Calculated properties

Crystal & Case & Method & Total IAO charge of the explicit outer hydration shell [e] \\
\hline
[Ru(NH$_3$)(OH)(H$_2$O)$_4$]²⁺(aq) & octahedral, S = 1/2 & ωB97M-V/SMD//B3LYP-D4 with 12 explicit outer waters & 0.51 \\
[Pb(NH$_3$)$_2$(H$_2$O)$_2$]²⁺(aq) & see-saw coordination, S = 0 state & ωB97M-V/SMD//B3LYP-D4 with 12 explicit outer waters & 0.30 \\
[MoOF$_4$(H$_2$O)](aq) & octahedral, S = 0 & ωB97M-V/SMD//B3LYP-D4 with 12 explicit outer waters & 0.14 \\
aqueous [CoF2(OH)(H2O)3] & octahedral, singlet & ωB97M-V/SMD//B3LYP-D4 with 12 explicit outer waters & 0.08 \\
aqueous [Zn(C7H6N2)(OH)(H2O)2]⁺ & tetrahedral, singlet, ligand bound by 1 ring N, protonated at ring N; ligand, in any protonation state: benzimidazole & ωB97M-V/SMD//B3LYP-D4 with 12 explicit outer waters & 0.18 \\
aqueous [Co(C2H2N3)(H2O)5]⁺ & octahedral, quartet, ligand bound by 1 ring N; ligand, in any protonation state: 1,2,3-triazole & ωB97M-V/SMD//B3LYP-D4 with 12 explicit outer waters & 0.25 \\
[Co(C$_2$H$_6$O$_7$P$_2$)(H$_2$O)$_4$]⁺(aq) & octahedral, singlet, ligand bound by 2 phosphoryl O, protonated at alcohol O and phosphoryl O ×2; ligand, in any protonation state: 1-hydroxyethane-1,1-diphosphonate & ωB97M-V/SMD//B3LYP-D4 with 12 explicit outer waters & 0.52 \\
[Sn(C$_2$O$_4$)(OH)$_2$(H$_2$O)$_2$](aq) & octahedral, singlet, ligand bound by 2 carboxyl O; ligand, in any protonation state: oxalate & ωB97M-V/SMD//B3LYP-D4 with 12 explicit outer waters & 0.14 \\